{"compound": "gas-phase reaction Ge(NMe2)3(OiPr) → Ge(NMe2)3 + OiPr", "method": "PBE0-D3(BJ)", "Ge-O bond length to the leaving ligand in the reactant [angstrom]": 1.774, "sum of Wiberg-Mayer bond orders to the leaving ligand": 0.75, "relaxed bond force constant k_relaxed for the bond that dissociates [N/m]": 364, "q_Bader(leaving ligand) in the reactant [e]": -0.65, "vertical electronic dissociation energy (unrelaxed fragments) [kJ/mol]": 401}